DFT results

Al2S3 [Imm2] was studied in r2SCAN (remark: without LO-TO splitting), where its highest optical phonon frequency at Γ equals 511 cm-1.
Zr3PdPt2Zn3In3 [Imm2] (at 10 GPa) was studied in PET-OMAD-S (machine-learned potential) (remark: without LO-TO splitting), where its highest optical phonon frequency at Γ equals 232 cm-1.
Ca4ZnCuO6 [C2/m] was studied in r2SCAN (remark: without LO-TO splitting), where its highest optical phonon frequency at Γ equals 676 cm-1.
ordered RbMgP0.5Sb0.5 [#99] was studied in BLYP (remark: without LO-TO splitting), where its highest optical phonon frequency at Γ equals 279 cm-1.
3R-Ta2CS2 [R-3m] was studied in r2SCAN+D3(BJ) (remark: without LO-TO splitting), where its highest optical phonon frequency at Γ equals 603 cm-1.
Within PBEsol, Rb2Mg2AsSb [P4mm] (remark: without LO-TO splitting) is found to have a highest optical phonon frequency at Γ of 272 cm-1.
Within r2SCAN, Heusler Rh2CuSn (remark: without LO-TO splitting) is found to have a highest optical phonon frequency at Γ of 210 cm-1.
LiTiRhPb [#216] was studied in LDA (remark: without LO-TO splitting), where its highest optical phonon frequency at Γ equals 390 cm-1.
B19 TiPd (biaxially strained by -1.2% in the (100) plane) was studied in PET-MAD-S 1.6 (machine-learned potential) (remark: without LO-TO splitting), where its highest optical phonon frequency at Γ equals 247 cm-1.
Within r2SCAN, GeGa2O4 [Ama2] (-2% biaxial strain in the (010) plane) (remark: without LO-TO splitting) is found to have a highest optical phonon frequency at Γ of 868 cm-1.
Within r2SCAN+rVV10, Mo2TiS3Se3 [#156] (remark: without LO-TO splitting) is found to have a highest optical phonon frequency at Γ of 404 cm-1.
Au2P2Se3O [Cm] was studied in r2SCAN+D3(BJ) (remark: without LO-TO splitting), where its highest optical phonon frequency at Γ equals 959 cm-1.